Simulation summary

Q: What does DFT-r2SCAN give for a neutral W vacancy (next to 4 Ta, 1 V and 9 W) in TaVW4 in P4/mmm (24-atom cell, from the pure elements)?
A: The defect formation enthalpy ΔH<sub>f</sub> is 3.9 eV.